Relaxed structures from a DFT study of SiH2Cl adsorbed on Si-terminated TaSi2(10-12) precovered with 15.7 F per nm²

They can include metastable forms and reference structures, such as a clean host or a free molecule. Learned potentials proposed many of the starting structures, and made any amorphous part.

A slab (ClF24H2Si61Ta27), relaxed in rev-vdW-DF2 with the first 45 atoms held:
115
Lattice="14.3049 0 0 -4.6427 10.6756 0 0 0 25" pbc="T T F"
Si 10.787 1.638 6
Si 6.519 2.264 6.038
Si -0.298 5.197 6
Si 9.74 5.822 6.038
Si 2.923 8.755 6
Si -1.344 9.381 6.038
Si 13.721 0.529 6.488
Si 2.636 4.087 6.488
Si 5.857 7.646 6.488
Ta 8.317 0.564 6.88
Si 4.068 1.101 6.86
Ta 11.538 4.123 6.88
Si 7.289 4.66 6.86
Ta 0.454 7.681 6.88
Si 10.509 8.218 6.86
Ta 0.257 3.004 7.31
Ta 3.478 6.563 7.31
Ta 6.698 10.121 7.31
Ta 1.67 0.107 7.74
Ta 4.891 3.665 7.74
Ta 8.112 7.224 7.74
Si 9.069 3.049 7.759
Si -2.015 6.607 7.759
Si 1.205 10.166 7.759
Si 12.182 1.921 8.132
Si 1.098 5.48 8.132
Si 4.319 9.038 8.132
Si 6.761 2.045 8.581
Si 2.493 2.671 8.62
Si 9.981 5.604 8.581
Si 5.714 6.229 8.62
Si -1.103 9.162 8.581
Si 8.935 9.788 8.62
Si 9.695 0.936 9.069
Si -1.389 4.494 9.069
Si 1.831 8.053 9.069
Si 0.042 1.508 9.442
Si 3.263 5.067 9.442
Si 6.483 8.625 9.442
Ta 4.291 0.971 9.461
Ta 7.512 4.53 9.461
Ta 10.733 8.088 9.461
Ta 10.536 3.411 9.891
Ta -0.548 6.97 9.891
Ta 2.672 10.528 9.891
Ta 11.922 0.515 10.3
Si 5.014 3.419 10.336
Ta 0.847 4.088 10.273
Ta 4.066 7.639 10.315
Si 8.29 7.026 10.374
Si -2.803 10.548 10.398
Si 8.18 2.323 10.728
Si 11.365 5.888 10.739
Si 0.303 9.457 10.718
Si 5.937 6.039 11.129
Si 1.725 6.667 11.168
Si 9.169 9.554 11.211
Si 2.752 2.486 11.316
Si 12.793 3.044 11.275
Si 4.879 10.211 11.265
Si 8.944 4.927 11.625
Si 5.729 1.366 11.678
Si -2.192 8.457 11.657
Ta 6.718 8.481 11.921
Ta 0.314 1.357 11.999
Ta 3.487 4.967 11.963
Si 10.264 1.948 12.133
Si -0.806 5.451 12.089
Si 2.437 9.063 12.102
Ta 6.652 3.865 12.316
Ta 3.48 0.238 12.489
Ta 9.847 7.339 12.471
Si 0.959 3.681 12.839
Ta 0.026 7.963 12.808
Si 12.282 0.629 12.863
Ta 7.935 0.935 12.93
Ta 11.127 4.387 12.859
Si 4.477 8.027 13.059
F 4.586 3.816 13.53
Si 7.037 6.375 13.493
Si 1.363 5.798 13.602
F 4.009 6.394 13.573
F 7.271 9.807 13.661
Si 3.934 2.194 14.143
F 10.227 9.088 14.08
F 8.584 6.731 14.239
F 0.502 0.872 14.309
Si -2.951 10.369 14.27
Si 11.986 2.361 14.419
Si 7.948 3.681 14.524
F 9.574 4.185 14.549
Si -2.873 6.767 14.535
Si 0.324 10.254 14.538
F 6.54 0.199 14.562
F -1.376 7.528 14.609
F 4.451 10.567 14.616
F 0.856 8.642 14.752
F 8.238 2.063 14.856
F 11.994 5.231 14.856
F 6.232 6.37 14.912
F 2.737 2.859 14.995
F 5.139 2.252 15.224
F 1.718 5.922 15.174
Si 4.497 9.006 15.174
F 10.799 1.812 15.414
H 0.389 3.595 15.783
F -2.729 10.16 15.839
F 7.53 4.163 15.983
F 10.841 7.154 15.96
F 5.839 8.973 16.012
F -0.08 10.468 16.066
Si -0.754 2.742 16.203
F 3.297 8.873 16.2
H -0.301 1.457 16.801
Cl 12.471 3.762 17.641

A slab (ClF24H2Si61Ta27), relaxed in rev-vdW-DF2 with the first 45 atoms held:
115
Lattice="14.3049 0 0 -4.6427 10.6756 0 0 0 25" pbc="T T F"
Si 10.787 1.638 6
Si 6.519 2.264 6.038
Si -0.298 5.197 6
Si 9.74 5.822 6.038
Si 2.923 8.755 6
Si -1.344 9.381 6.038
Si 13.721 0.529 6.488
Si 2.636 4.087 6.488
Si 5.857 7.646 6.488
Ta 8.317 0.564 6.88
Si 4.068 1.101 6.86
Ta 11.538 4.123 6.88
Si 7.289 4.66 6.86
Ta 0.454 7.681 6.88
Si 10.509 8.218 6.86
Ta 0.257 3.004 7.31
Ta 3.478 6.563 7.31
Ta 6.698 10.121 7.31
Ta 1.67 0.107 7.74
Ta 4.891 3.665 7.74
Ta 8.112 7.224 7.74
Si 9.069 3.049 7.759
Si -2.015 6.607 7.759
Si 1.205 10.166 7.759
Si 12.182 1.921 8.132
Si 1.098 5.48 8.132
Si 4.319 9.038 8.132
Si 6.761 2.045 8.581
Si 2.493 2.671 8.62
Si 9.981 5.604 8.581
Si 5.714 6.229 8.62
Si -1.103 9.162 8.581
Si 8.935 9.788 8.62
Si 9.695 0.936 9.069
Si -1.389 4.494 9.069
Si 1.831 8.053 9.069
Si 0.042 1.508 9.442
Si 3.263 5.067 9.442
Si 6.483 8.625 9.442
Ta 4.291 0.971 9.461
Ta 7.512 4.53 9.461
Ta 10.733 8.088 9.461
Ta 10.536 3.411 9.891
Ta -0.548 6.97 9.891
Ta 2.672 10.528 9.891
Ta 11.932 0.514 10.299
Si 5.025 3.435 10.332
Ta 0.851 4.085 10.269
Ta 4.061 7.627 10.299
Si 8.29 7.004 10.376
Si -2.813 10.549 10.391
Si 8.166 2.326 10.695
Si 11.372 5.898 10.722
Si 0.292 9.466 10.722
Si 5.955 6.051 11.151
Si 1.737 6.659 11.161
Si 9.167 9.537 11.209
Si 4.931 10.183 11.246
Si 2.744 2.502 11.324
Si 12.798 3.052 11.25
Si 8.914 4.923 11.646
Si 5.688 1.396 11.653
Si -2.196 8.463 11.66
Ta 0.293 1.346 12
Ta 3.514 4.989 11.974
Ta 6.735 8.447 11.971
Si -0.795 5.463 12.076
Si 2.44 8.984 12.06
Si 10.232 1.95 12.164
Ta 6.584 3.837 12.315
Ta 3.447 0.248 12.482
Ta 9.862 7.333 12.482
Ta 7.902 0.83 12.796
Si 0.925 3.68 12.837
Ta 11.156 4.427 12.826
Ta 0.031 7.947 12.79
Si 12.257 0.673 12.872
Si 4.473 8.146 13.132
F 4.554 3.789 13.54
Si 1.403 5.794 13.595
F 4.083 6.48 13.634
F 7.244 9.869 13.682
Si 7.083 6.912 13.997
Si 8.401 3.042 14.073
F 6.643 5.271 14.064
F 10.204 9.082 14.085
Si 3.856 2.189 14.159
F 0.466 0.866 14.314
Si -2.976 10.37 14.265
Si 11.928 2.383 14.4
F 8.705 6.716 14.406
F 6.479 0.295 14.495
F 9.626 4.171 14.457
Si -2.813 6.777 14.525
Si 0.3 10.269 14.512
F 8.881 0.101 14.65
F -1.313 7.532 14.605
F 0.903 8.68 14.696
F -2.267 5.236 14.847
F 2.637 2.878 14.961
F 1.716 5.925 15.177
F 10.635 1.929 15.336
F 5.006 2.244 15.289
Si 4.404 9.226 15.265
F 6.539 7.236 15.473
F 7.894 2.913 15.595
F -2.749 10.168 15.835
H 0.317 3.482 15.855
F 10.925 7.176 15.959
F -0.087 10.433 16.05
Si -0.867 2.671 16.241
F 3.162 8.991 16.223
F 5.65 9.497 16.207
H -0.485 1.355 16.82
Cl 12.36 3.709 17.664

A slab (ClF24H2Si61Ta27), relaxed in rev-vdW-DF2 with the first 45 atoms held:
115
Lattice="14.3049 0 0 -4.6427 10.6756 0 0 0 25" pbc="T T F"
Si 10.787 1.638 6
Si 6.519 2.264 6.038
Si -0.298 5.197 6
Si 9.74 5.822 6.038
Si 2.923 8.755 6
Si -1.344 9.381 6.038
Si 13.721 0.529 6.488
Si 2.636 4.087 6.488
Si 5.857 7.646 6.488
Ta 8.317 0.564 6.88
Si 4.068 1.101 6.86
Ta 11.538 4.123 6.88
Si 7.289 4.66 6.86
Ta 0.454 7.681 6.88
Si 10.509 8.218 6.86
Ta 0.257 3.004 7.31
Ta 3.478 6.563 7.31
Ta 6.698 10.121 7.31
Ta 1.67 0.107 7.74
Ta 4.891 3.665 7.74
Ta 8.112 7.224 7.74
Si 9.069 3.049 7.759
Si -2.015 6.607 7.759
Si 1.205 10.166 7.759
Si 12.182 1.921 8.132
Si 1.098 5.48 8.132
Si 4.319 9.038 8.132
Si 6.761 2.045 8.581
Si 2.493 2.671 8.62
Si 9.981 5.604 8.581
Si 5.714 6.229 8.62
Si -1.103 9.162 8.581
Si 8.935 9.788 8.62
Si 9.695 0.936 9.069
Si -1.389 4.494 9.069
Si 1.831 8.053 9.069
Si 0.042 1.508 9.442
Si 3.263 5.067 9.442
Si 6.483 8.625 9.442
Ta 4.291 0.971 9.461
Ta 7.512 4.53 9.461
Ta 10.733 8.088 9.461
Ta 10.536 3.411 9.891
Ta -0.548 6.97 9.891
Ta 2.672 10.528 9.891
Ta 11.937 0.551 10.34
Si 5.024 3.412 10.341
Ta 0.851 4.091 10.293
Ta 4.059 7.64 10.311
Si 8.285 7.018 10.361
Si -2.806 10.546 10.395
Si 8.154 2.326 10.724
Si 11.391 5.893 10.698
Si 0.297 9.457 10.729
Si 5.96 6.067 11.127
Si 1.733 6.659 11.169
Si 9.173 9.536 11.202
Si 2.738 2.481 11.326
Si 12.795 3.095 11.264
Si 4.898 10.222 11.254
Si 8.881 4.95 11.618
Si -2.171 8.448 11.628
Si 5.703 1.369 11.675
Ta 0.283 1.331 12.005
Ta 3.524 4.971 11.96
Ta 6.743 8.497 11.964
Si 10.205 1.981 12.138
Si -0.809 5.473 12.128
Si 2.448 9.034 12.102
Ta 6.6 3.863 12.353
Ta 9.889 7.329 12.431
Ta 3.459 0.226 12.499
Ta 11.119 4.507 12.84
Ta 0.025 7.93 12.815
Ta 7.912 0.892 12.9
Si 0.92 3.658 12.883
Si 12.216 0.854 12.958
Si 4.504 8.042 13.117
F 4.582 3.797 13.537
Si 1.461 5.787 13.574
F 4.136 6.392 13.597
F 7.204 10.006 13.675
F 6.572 5.515 13.992
Si 7.226 7.077 13.994
Si 3.92 2.17 14.142
F 10.443 8.714 14.106
F 0.353 0.494 14.227
F 8.836 6.675 14.33
Si -2.928 10.178 14.252
F 6.505 0.17 14.528
Si 12.04 2.617 14.495
F 9.509 4.154 14.55
Si 0.282 10.238 14.534
F 4.422 10.548 14.535
Si 7.967 3.497 14.553
F -1.348 7.305 14.609
Si -2.399 5.979 14.718
F 0.775 8.616 14.762
F 8.272 1.941 14.962
F 2.757 2.877 15.008
F 1.946 6.009 15.107
F 5.136 2.226 15.217
Si 4.336 9.053 15.267
F 6.848 7.422 15.508
F 10.879 2.111 15.55
F -2.759 10.059 15.84
F 7.46 4.076 15.951
F 11.061 6.468 15.99
H 0.793 2.62 16.053
F 2.991 8.959 16.105
F -0.097 10.467 16.069
Si -0.646 2.929 16.194
Cl -0.683 5.075 16.402
F 5.45 9.276 16.372
H 13.135 2.466 17.509

A slab (F24Si60Ta27), relaxed in rev-vdW-DF2 with the first 45 atoms held:
111
Lattice="14.3049 0 0 -4.6427 10.6756 0 0 0 25" pbc="T T F"
Si 10.787 1.638 6
Si 6.519 2.264 6.038
Si -0.298 5.197 6
Si 9.74 5.822 6.038
Si 2.923 8.755 6
Si -1.344 9.381 6.038
Si 13.721 0.529 6.488
Si 2.636 4.087 6.488
Si 5.857 7.646 6.488
Ta 8.317 0.564 6.88
Si 4.068 1.101 6.86
Ta 11.538 4.123 6.88
Si 7.289 4.66 6.86
Ta 0.454 7.681 6.88
Si 10.509 8.218 6.86
Ta 0.257 3.004 7.31
Ta 3.478 6.563 7.31
Ta 6.698 10.121 7.31
Ta 1.67 0.107 7.74
Ta 4.891 3.665 7.74
Ta 8.112 7.224 7.74
Si 9.069 3.049 7.759
Si -2.015 6.607 7.759
Si 1.205 10.166 7.759
Si 12.182 1.921 8.132
Si 1.098 5.48 8.132
Si 4.319 9.038 8.132
Si 6.761 2.045 8.581
Si 2.493 2.671 8.62
Si 9.981 5.604 8.581
Si 5.714 6.229 8.62
Si -1.103 9.162 8.581
Si 8.935 9.788 8.62
Si 9.695 0.936 9.069
Si -1.389 4.494 9.069
Si 1.831 8.053 9.069
Si 0.042 1.508 9.442
Si 3.263 5.067 9.442
Si 6.483 8.625 9.442
Ta 4.291 0.971 9.461
Ta 7.512 4.53 9.461
Ta 10.733 8.088 9.461
Ta 10.536 3.411 9.891
Ta -0.548 6.97 9.891
Ta 2.672 10.528 9.891
Ta 11.924 0.507 10.276
Si 5.026 3.423 10.338
Ta 0.844 4.075 10.294
Ta 4.063 7.634 10.318
Si 8.291 7.026 10.372
Si -2.799 10.54 10.402
Si 8.179 2.313 10.722
Si 11.379 5.887 10.729
Si 0.301 9.455 10.731
Si 12.777 3.049 11.134
Si 5.948 6.045 11.138
Si 1.72 6.654 11.182
Si 9.18 9.579 11.245
Si 2.753 2.492 11.322
Si 4.878 10.206 11.266
Si 8.949 4.941 11.625
Si 5.729 1.359 11.684
Si -2.18 8.449 11.658
Ta 6.739 8.499 11.931
Ta 0.285 1.403 12.021
Ta 3.497 4.97 11.969
Si 10.267 1.965 12.14
Si -0.803 5.47 12.107
Si 2.438 9.071 12.115
Ta 6.672 3.858 12.324
Ta 3.475 0.246 12.49
Ta 9.857 7.331 12.476
Si 12.237 0.655 12.806
Ta 11.184 4.405 12.843
Ta 0.037 7.957 12.83
Ta 7.941 0.929 12.931
Si 0.988 3.763 12.864
Si 4.491 8.033 13.052
F 4.588 3.82 13.53
Si 7.065 6.375 13.495
F 4.027 6.394 13.573
Si 1.384 5.872 13.684
F 7.216 9.946 13.726
Si 13.017 2.815 13.751
Si 3.904 2.21 14.145
F 10.236 9.034 14.065
F 8.607 6.692 14.26
Si -2.929 10.311 14.277
F 0.539 0.798 14.366
Si 8.018 3.662 14.505
F 9.674 4.09 14.524
Si 0.328 10.293 14.548
F 6.552 0.238 14.57
Si -2.869 6.736 14.569
F -1.382 7.514 14.634
F 4.505 10.565 14.636
F 0.843 8.684 14.771
F 8.328 2.051 14.867
F 6.245 6.361 14.905
F 2.693 2.885 14.971
F 11.96 5.21 14.951
F 5.096 2.273 15.24
F 1.859 5.945 15.226
Si 4.499 8.994 15.176
F -1.025 2.656 15.339
F -2.663 10.024 15.825
F 7.632 4.174 15.963
F 10.812 7.169 15.967
F 5.826 8.928 16.037
F -0.063 10.518 16.078
F 3.282 8.889 16.187
